wurtzite AlN [P6_3mc], hafnium substitutional on aluminum, charge 0, spin 1/2, about Cs symmetry, nucleus: N with 3 Al at 1.87 to 1.90 Å and 1 Hf at 2.10 Å, 2.1 Å from the atom with the most spin by DD-PBE0 on HSE06 geometries (remark: rough, as it's sensitive to the k-mesh) => isotropic part of the nitrogen-14 hyperfine tensor 4.60 MHz, dipolar hyperfine coupling T of ¹⁴N (A∥ = A_iso + 2T) 1.33 MHz